{"compound": "6H-PbI2", "method": "HSE03", "calculated smallest direct gap [eV]": 2.770, "experiment": "PbI2 (P-3m1): band gap 2.4 eV"}
{"compound": "CsLaCl4", "space_group": "R-3m", "method": "HSE06@PBE", "remark": "doubtful: the k-points may have missed a band edge, or a crossing of bands", "calculated smallest direct gap [eV]": 7.908}
{"compound": "Ba2TiSnO6", "space_group": "P4mm", "system": "-0.5% biaxial strain in the (001) plane", "method": "PBE", "calculated smallest direct gap [eV]": 2.905}
{"compound": "GaAlS3", "space_group": "C2/m", "method": "PBE0@PBE", "calculated smallest direct gap [eV]": 3.146}
{"compound": "Mg2ZnO3", "space_group": "P-3m1", "method": "HSE06@PBE", "calculated smallest direct gap [eV]": 5.389}
{"compound": "BiSbSe2Te", "system": "2D sheet", "method": "HSE06", "calculated smallest direct gap [eV]": 1.578}
{"compound": "WSnO4", "space_group": "Pnna", "system": "+2% biaxial strain in the (100) plane", "method": "RPBE", "calculated smallest direct gap [eV]": 1.071, "experiment": "unstrained WSnO4 (β, cubic, P213): band gap 2.6 eV"}
{"compound": "Sc2InAlO6", "space_group": "R3", "method": "HSE06", "calculated smallest direct gap [eV]": 5.648}